amorphous In-Ga oxide (In:Ga = 2:1), In atom (with a share of the trapped electrons; neighbours O at 2.17, 2.23, 2.31 and 2.34 Å; nearest metal Ga at 2.76 Å; 1.94 Å from the defect) at an O vacancy holding one H (charge -1; as H on metal; the missing O was bonded to 1 In and 2 Ga; nearest metals Ga at 1.7 Å, Ga at 1.9 Å, In at 1.9 Å, In at 3.2 Å and In at 3.3 Å) | r2SCAN meta-GGA (remark: such values missed their lab check, which had only other elements; a learned potential made the glass; it may ionize in a larger cell; metals trap two of the electrons, and in HSE06 such forms are almost never as stable as charge +1; the sign means little, as η is near 1) | quadrupole coupling C_Q of ¹¹⁵In: -216 MHz | field-gradient asymmetry η: 0.97